DFT results

At the HISS level, Ba4AgZn (P4/mmm, tetragonal) shows a C33 of 26.79 GPa, a C44 of 7.83 GPa and a ν (Hill average) of 0.232.
At the PBEsol level, SrPtZn (P4/nmm, tetragonal) shows a C33 of 79.68 GPa, a C44 of 33.84 GPa, a ν (Hill average) of 0.332, a polycrystalline longitudinal elastic wave velocity vl of 3.274 km/s, an aggregate shear-wave velocity VS of 1.641 km/s and an elastic Debye temperature θD of 195.0 K.
According to PBEsol, BaInP (P4/nmm, tetragonal) has a C33 of 90.08 GPa, a C44 of 9.68 GPa, a ν (Hill average) of 0.280, a polycrystalline longitudinal elastic wave velocity vl of 3.433 km/s, an aggregate shear-wave velocity VS of 1.898 km/s and an elastic Debye temperature θD of 199.0 K.
According to PBEsol, Ti4WGe3 (I4/mcm) has a C33 of 316.3 GPa, a C44 of 51.44 GPa, a ν (Hill average) of 0.284, a polycrystalline longitudinal elastic wave velocity vl of 5.902 km/s, an aggregate shear-wave velocity VS of 3.242 km/s and an elastic Debye temperature θD of 432.6 K.